First-principles data

Bi6RuO12 (space group P-1); time-dependent r2SCAN; position of the main maximum of −Im(1/ε) in TD-DFT: 20.2 eV
WRuOs (space group #40); time-dependent r2SCAN; position of the main maximum of −Im(1/ε) in TD-DFT: 28.7 eV